Computed values

6H-CdI$_2$ (space group P-3m1)
functional: r2SCAN+rVV10
remark: doubtful: it includes the strain energy of another functional's geometry
E$_f$: -1.0 eV/atom
observed: CdI2 (CdI2 type, P-3m1): formation enthalpy = -203 kJ/mol

BaAu$_2$O$_4$ (space group I4$_1$/a)
functional: PBE
remark: doubtful
E$_f$: -1.1 eV/atom